Calculated properties

crystal & space group & functional & remark & mixing enthalpy with respect to I4/mmm Nb5O2 and I4/mmm Nb5Se2 [meV atom⁻¹] \\
\hline
Nb5 O1 Se1 & Cmmm, No. 65 & r2SCAN+D3(BJ) & doubtful: the cell and its end members may not have kept one structure & 82.61 \\